According to r²SCAN+rVV10 shifted to the HSE06 gap, C₁₆H₁₁FO₄ [P-1, No. 2] has an optical absorption edge at 1 μm⁻¹ (direct transitions only) of 2.85 eV, a computed E_onset − E_g of 0.00 eV, an optical absorption edge at 10 μm⁻¹ (direct transitions only) of 2.98 eV, a coefficient of direct absorption for 589 nm light of 0.00 per μm and an ideal solar cell efficiency for a 0.5 μm thick absorber with direct absorption only of 6.3 %.
At the r²SCAN+U shifted to the HSE06 gap level, LiNi₂P₃O₁₀ [P2₁/m, No. 11] shows an optical absorption edge at 1 μm⁻¹ (direct transitions only) of 5.77 eV, a computed E_onset − E_g of 0.12 eV, an optical absorption edge at 10 μm⁻¹ (direct transitions only) of 6.84 eV, a coefficient of direct absorption for 589 nm light of 0.00 per μm and an ideal solar cell efficiency for a 0.5 μm thick absorber with direct absorption only of 0.0 %.
According to r²SCAN+U shifted to the HSE06 gap, AgBiNiF₆ [P-31c, No. 163] has an optical absorption edge at 1 μm⁻¹ (direct transitions only) of 4.80 eV, a computed E_onset − E_g of 0.28 eV, an optical absorption edge at 10 μm⁻¹ (direct transitions only) of 5.27 eV, a coefficient of direct absorption for 589 nm light of 0.00 per μm and an ideal solar cell efficiency for a 0.5 μm thick absorber with direct absorption only of 0.0 %.
According to r²SCAN shifted to the HSE06 gap, scheelite LuVO₄ has an optical absorption edge at 1 μm⁻¹ (direct transitions only) of 4.40 eV, a computed E_onset − E_g of 0.22 eV, an optical absorption edge at 10 μm⁻¹ (direct transitions only) of 4.73 eV, a coefficient of direct absorption for 589 nm light of 0.00 per μm and an ideal solar cell efficiency for a 0.5 μm thick absorber with direct absorption only of 0.0 %.
At the r²SCAN+U shifted to the HSE06 gap level, FeCm₂SbO₇ [Imma, No. 74] shows an optical absorption edge at 1 μm⁻¹ (direct transitions only) of 3.54 eV, a computed E_onset − E_g of 0.36 eV, an optical absorption edge at 10 μm⁻¹ (direct transitions only) of 4.20 eV, a coefficient of direct absorption for 589 nm light of 0.00 per μm and an ideal solar cell efficiency for a 0.5 μm thick absorber with direct absorption only of 1.0 %.
According to r²SCAN shifted to the HSE06 gap, Na₂BiAcF₈ [Pmmm, No. 47] has an optical absorption edge at 1 μm⁻¹ (direct transitions only) of 6.75 eV, a computed E_onset − E_g of 0.57 eV, an optical absorption edge at 10 μm⁻¹ (direct transitions only) of 6.98 eV, a coefficient of direct absorption for 589 nm light of 0.00 per μm and an ideal solar cell efficiency for a 0.5 μm thick absorber with direct absorption only of 0.0 %.
According to r²SCAN+U shifted to the HSE06 gap, hexagonal tungsten bronze FeF₃ has an optical absorption edge at 1 μm⁻¹ (direct transitions only) of 5.10 eV, a computed E_onset − E_g of 0.07 eV, an optical absorption edge at 10 μm⁻¹ (direct transitions only) of 5.53 eV, a coefficient of direct absorption for 589 nm light of 0.00 per μm and an ideal solar cell efficiency for a 0.5 μm thick absorber with direct absorption only of 0.0 %.
According to r²SCAN shifted to the HSE06 gap, HgAu₂F₈ [P4/mcc, No. 124] has an optical absorption edge at 1 μm⁻¹ (direct transitions only) of 4.30 eV, a computed E_onset − E_g of 0.66 eV, an optical absorption edge at 10 μm⁻¹ (direct transitions only) of 4.80 eV, a coefficient of direct absorption for 589 nm light of 0.00 per μm and an ideal solar cell efficiency for a 0.5 μm thick absorber with direct absorption only of 0.0 %.
According to r²SCAN shifted to the HSE06 gap, BaAlNbO₅ [C2/c, No. 15] has an optical absorption edge at 1 μm⁻¹ (direct transitions only) of 4.68 eV, a computed E_onset − E_g of 0.19 eV, an optical absorption edge at 10 μm⁻¹ (direct transitions only) of 5.00 eV, a coefficient of direct absorption for 589 nm light of 0.00 per μm and an ideal solar cell efficiency for a 0.5 μm thick absorber with direct absorption only of 0.0 %.
At the r²SCAN shifted to the HSE06 gap level, BaLaNpO6 [P-31c] shows an optical absorption edge at 1 μm⁻¹ (direct transitions only) of 3.35 eV, a computed E_onset − E_g of 0.19 eV, an optical absorption edge at 10 μm⁻¹ (direct transitions only) of 4.28 eV, a coefficient of direct absorption for 589 nm light of 0.00 per μm and an ideal solar cell efficiency for a 0.5 μm thick absorber with direct absorption only of 1.9 %.
According to r²SCAN+rVV10 shifted to the HSE06 gap, C8H20Cu4N2O18P4 [P-1] has an optical absorption edge at 1 μm⁻¹ (direct transitions only) of 4.36 eV, a computed E_onset − E_g of 0.33 eV, an optical absorption edge at 10 μm⁻¹ (direct transitions only) of 4.47 eV, a coefficient of direct absorption for 589 nm light of 0.00 per μm and an ideal solar cell efficiency for a 0.5 μm thick absorber with direct absorption only of 0.0 %.
According to r²SCAN+rVV10 shifted to the HSE06 gap, C6H11BrO2 [P21/c] has an optical absorption edge at 1 μm⁻¹ (direct transitions only) of 6.57 eV, a computed E_onset − E_g of 0.07 eV, an optical absorption edge at 10 μm⁻¹ (direct transitions only) of 6.67 eV, a coefficient of direct absorption for 589 nm light of 0.00 per μm and an ideal solar cell efficiency for a 0.5 μm thick absorber with direct absorption only of 0.0 %.
According to r²SCAN+U shifted to the HSE06 gap, Mg2CrO2(BO3) [Pbam] has an optical absorption edge at 1 μm⁻¹ (direct transitions only) of 5.28 eV, a computed E_onset − E_g of 0.28 eV, an optical absorption edge at 10 μm⁻¹ (direct transitions only) of 6.36 eV, a coefficient of direct absorption for 589 nm light of 0.00 per μm and an ideal solar cell efficiency for a 0.5 μm thick absorber with direct absorption only of 0.0 %.
According to r²SCAN+rVV10 shifted to the HSE06 gap, Ba₂PaBr₈ [C2/m, No. 12] has an optical absorption edge at 1 μm⁻¹ (direct transitions only) of 4.49 eV, a computed E_onset − E_g of 1.31 eV, an optical absorption edge at 10 μm⁻¹ (direct transitions only) of 5.78 eV, a coefficient of direct absorption for 589 nm light of 0.00 per μm and an ideal solar cell efficiency for a 0.5 μm thick absorber with direct absorption only of 0.1 %.
At the r²SCAN shifted to the HSE06 gap level, SrVO₂(SeO₃)F [Pbca, No. 61] shows an optical absorption edge at 1 μm⁻¹ (direct transitions only) of 4.52 eV, a computed E_onset − E_g of 0.03 eV, an optical absorption edge at 10 μm⁻¹ (direct transitions only) of 4.66 eV, a coefficient of direct absorption for 589 nm light of 0.00 per μm and an ideal solar cell efficiency for a 0.5 μm thick absorber with direct absorption only of 0.0 %.
According to r²SCAN+rVV10 shifted to the HSE06 gap, C₁₀H₉N₃OS [P-1, No. 2] has an optical absorption edge at 1 μm⁻¹ (direct transitions only) of 3.78 eV, a computed E_onset − E_g of 0.10 eV, an optical absorption edge at 10 μm⁻¹ (direct transitions only) of 3.89 eV, a coefficient of direct absorption for 589 nm light of 0.00 per μm and an ideal solar cell efficiency for a 0.5 μm thick absorber with direct absorption only of 0.4 %.